{"compound": "Cr2MnP", "space_group": "#121", "method": "DFT-PBE", "formation energy [eV/atom]": -0.33}
{"compound": "BaS6V3", "space_group": "#162", "method": "DFT-r2SCAN", "formation energy [eV/atom]": -1.41}
{"compound": "FeMn3Se5", "space_group": "#1", "method": "DFT-HSE06", "formation energy [eV/atom]": -0.72}
{"compound": "CrO6RuSr2", "space_group": "#148", "method": "r²SCAN+rVV10", "formation energy [eV/atom]": -2.49}
{"compound": "Cs3RhF6", "space_group": "Fm-3m", "method": "DFT-r2SCAN", "formation energy [eV/atom]": -2.60}
{"compound": "Ba2Cu2S5Th", "space_group": "#12", "method": "r²SCANh", "formation energy [eV/atom]": -1.87}
{"compound": "BaCeN6W2", "space_group": "#38", "method": "DFT-r2SCAN", "formation energy [eV/atom]": -1.04}
{"compound": "CaO4S", "space_group": "#82", "method": "DFT-HSE06", "formation energy [eV/atom]": -2.18, "observed": "CaO4S (Cmcm): formation enthalpy = -1432.7 kJ/mol (298 K)"}
{"compound": "Na6Mg7", "space_group": "P6/mmm", "system": "no spin", "method": "DFT-r2SCAN", "formation energy [eV/atom]": 0.17}
{"compound": "CdMnOF2", "space_group": "Cc", "method": "r²SCAN+U", "formation energy [eV/atom]": -2.25}
{"compound": "B4Co3OsY", "space_group": "#7", "method": "DFT-r2SCAN", "formation energy [eV/atom]": -0.45}
{"compound": "CoFe4Ir3", "space_group": "#123", "method": "DFT-r2SCAN", "formation energy [eV/atom]": -0.17}
{"compound": "Ba2ZnS3", "space_group": "Pnma", "method": "r²SCAN+rVV10", "formation energy [eV/atom]": -1.98}
{"compound": "AgF8W", "space_group": "#186", "method": "r²SCAN+U+rVV10", "formation energy [eV/atom]": -2.29}
{"compound": "filled skutterudite Fe4LaSb12", "method": "DFT-r2SCAN", "formation energy [eV/atom]": -0.14}
{"compound": "O7Pa2Si", "space_group": "#23", "method": "DFT-r2SCAN", "formation energy [eV/atom]": -3.12}